crystal & space group & system & method & remark & result & experiment \\
\hline
CdHgS2(1 0 0) slab & Pna21 & film 10.8 angstroms in thickness & DFT (r2SCAN) & - & CBM depth below vacuum 4.67 eV & - \\
nickel(II) orthosilicate & Fd-3m & beryllium atom occupying a nickel lattice site (Be_Ni), Be doping level: 25% & PBEsol+U & - & net μ_spin per cell 6 μB; maximum atom-resolved spin moment 1.754 μB & - \\
Ga2BN3 & Imm2 & neutral nitrogen vacancy (V_N) (next to 1 B), 30-atom simulation cell & TASK & - & computed largest spacing between adjacent energy levels near the Fermi level 2.206 eV; computed energy separation between the highest filled and lowest empty states 0.677 eV & - \\
Zr6PS9Te2 & - & ultrathin sheet, near configuration & hybrid DFT (HSE06) & doubtful: it includes the strain energy of another functional's geometry & pair interaction energy (negative = attractive) -1.160 eV & - \\
Ca2Nb4Ir3Pt & Amm2 & - & DFT (PBEsol) & - & volume 20.4 Å3/atom & - \\
Ca7Mg2SN5 & P1 & near configuration & hybrid DFT (HSE06) & doubtful: the reference from which the result counts may be unsound & pair interaction energy (negative = attractive) 0.514 eV & - \\
Nb3Al8 & C2/m & - & DFT (PBEsol) & - & volume 15.8 Å3/atom & - \\
Hf2TiVN4 & R-3m & - & SevenNet-l3i5 (machine-learned potential) & - & volume 10.4 Å3/atom & - \\
Ca6S5 & C2/m & neutral hydrogen at an interstitial site (H_i), 33-atom supercell, S-rich conditions & hybrid DFT (HSE06) & doubtful: it includes the strain energy of another functional's geometry & defect formation enthalpy ΔHf -0.24 eV & - \\
CaMg3Zn & P21/m & - & DFT (r2SCAN) & - & closest atom–atom distance 2.765 Å & - \\
SnTe & P63/mmc & (11-20) surface, 10.8 Å film & mBEEF & doubtful: it includes the strain energy of another functional's geometry & surface energy γ 0.27 J m⁻² & - \\
ZrAu2 & - & (100) film, about 7 Å thick, with Cu for the outermost Au & DFT (PBEsol) & - & density of states within about 0.2 eV of the Fermi energy 0.689 states/eV per atom; spin polarization near the Fermi level 22.41 %; maximum atom-resolved spin moment 0.390 μB & - \\
4H-Ag & P63/mmc & (11-20) surface, 7.2 Å film & DFT (PBEsol) & doubtful & vacuum work function 4.32 eV & Ag (phase not stated): work function = 4.6 eV (polycrystal, Richardson value with fitted prefactor, thermionic emission) \\
V2SnO6 & Cm & - & DFT (r2SCAN) & doubtful: the cell and its end members may not have kept one structure & E_mix (ref. SnO2 and VO2, both C2/m) 50.25 meV per atom & - \\
YScTe(1 0 0) slab & P4/nmm & film 8.4 angstroms in thickness & DFT (PBEsol) & - & density of states within about 0.2 eV of the Fermi energy 1.032 states/eV per atom & - \\
LaScNi2Si2(11-20) slab & P-3m1 & film 6.2 angstroms in thickness & DFT (r2SCAN) & - & surface energy γ 1.70 J m⁻² & - \\